Simulation summary

PBEsol run on rhodium in Fm3̄m, randomly placed Ar atoms on Rh sites, N_defects/N_sites = 5.8/100 finished: closest Ar···Ar contact = 2.60 Å, shortest Ar–Rh distance = 2.50 Å, closest Rh···Rh contact = 2.51 Å